DFT results

the reaction MoOCl4* → MoCl4* + O* on Mo(321) precovered with 10.8 NH per nm², 1.11 nm² cell | rev-vdW-DF2 (remark: this method missed its lab check on clean surfaces' barriers; the layer rearranges into a higher form than its reference, and a lower one may exist; a pose with a barely broken bond is lower; an adsorbed state may be short-lived; only an estimate, as no saddle converged) | activation barrier from the adsorbed reactant: 0.66 eV
reaction Co(cyclo[C(CHCH3)CHCHCHCH])(EtCp)* → Co(EtCp)* + cyclo[C(CHCH3)CHCHCHCH]* on Co/Si-terminated CoSi2(110) | optB88-vdW//rev-vdW-DF2 (remark: the same calculation in rev-vdW-DF2 missed its lab check) | activation barrier from the adsorbed reactant: 0.49 eV